Computed values

r2SCAN+rVV10 run on monoclinic K2AcPuS4 in P2/m finished: effective mass of electrons = 7.70 m0
DFT (r2SCAN) run on orthorhombic Ca3GeO4Cl2 in Pnma finished: principal component of the electric field gradient at the germanium site = -4.46 ×10²¹ V/m², (Vxx − Vyy)/Vzz at the Ge site = 0.33, Ge quadrupolar coupling constant CQ (absolute value) = 21.1 MHz, max. NQR freq. (Ge) = 3.49 MHz, principal component of the electric field gradient at the chlorine site = -3.80 ×10²¹ V/m², (Vxx − Vyy)/Vzz at the Cl site = 0.33
r2SCAN shifted to the HSE06 gap run on trigonal K2CeAs2O6 in P-3m1 finished: RI (long-wavelength limit) = 1.86, high-frequency relative permittivity = 3.45, real refractive index (589 nm) = 1.94, long-wavelength birefringence = 0.149, birefringence at 589 nm = 0.186, Abbe value = 11
r2SCAN+rVV10 run on UGe3S6 in P21/m finished: V/N = 23.1 Å³ per atom
DFT (r2SCAN) run on monoclinic Pd4BBi in C2/c finished: electronic density of states at the Fermi level N(EF) = 0.30 per eV per atom
r2SCAN+rVV10 run on orthorhombic K2TiP2 in Ibam finished: dE_g/dP = -0.4 meV/GPa, computed derivative of the band gap with respect to ln V = 0.01 eV, computed direct-gap volume deformation potential aV = 0.06 eV, K = 28.3 GPa
r2SCAN+U shifted to the HSE06 gap run on triclinic Sr2CoMoO6 in P-1 finished: computed absorption onset relative to the band gap = 0.33 eV, threshold energy for direct absorption of 10 per micrometer = 2.95 eV, direct optical absorption coefficient α at λ = 589 nm = 0.00 per μm, theoretical maximum power conversion efficiency of a 0.5 μm thick solar cell from direct absorption = 6.7 %
r2SCAN+rVV10 run on orthorhombic PaPo2 in Immm finished: average Bader volume of Pa = 24.3 Å³, average Bader volume of Po = 37.9 Å³
DFT (r2SCAN) run on orthorhombic Sc2ZnIn5 in Amm2 finished: interband imaginary permittivity ε″ at 0.5 eV = 49, interband imaginary permittivity ε″ at 0.75 eV = 57, interband imaginary permittivity ε″ at 1 eV = 65, interband imaginary permittivity ε″ at 1.25 eV = 53, interband imaginary permittivity ε″ at 1.5 eV = 40, interband imaginary permittivity ε″ at 2 eV = 28
r2SCAN+U run on monoclinic Tl5Ce2Br12 in C2/m finished: computed minimum direct energy gap = 0.94 eV, computed Eg^SOC = 0.23 eV
DFT (r2SCAN) run on monoclinic Zr3Au4Zn2 in C2/m finished: (ρλ)_max (worst transport axis) = 26.9 ×10⁻¹⁶ Ω m², transport spin polarization = 1 %
DFT (r2SCAN) run on orthorhombic LaCoSb3 in Pbcm finished: mean Bader charge on lanthanum atoms = 1.50 e, mean Bader charge on cobalt atoms = -0.18 e, mean Bader charge on antimony atoms = -0.44 e